rhombohedral Ni-Mn compound NiMn (R-3m), (10-10)-oriented surface, 4.9-Å-thick slab by DFT (PBEsol) (remark: doubtful) → work function φ 4.75 eV
alpha-rhombohedral elemental boron, (0001)-oriented surface, 8.3-Å-thick slab by DFT-LDA → work function φ 5.03 eV; vs observed: B (phase not stated): work function = 4.6 eV (contact potential)
tetragonal Fe-Ru compound FeRu (P4/mmm), (110)-oriented surface, 3.6-Å-thick slab by DFT (PBEsol) (remark: doubtful) → work function φ 4.94 eV
monoclinic ordered TiSi0.5Ge0.5 (C2/m), (010)-oriented surface, 7.3-Å-thick slab by revPBE → work function φ 3.85 eV